DFT results

## Ir₆BeGa₄Al (101̄) (P2₁)
r2SCAN results
work function: 4.67 eV